r2SCAN predicts that Ba3Ga5 (#194) has a calculated energy gap of 0.00 eV.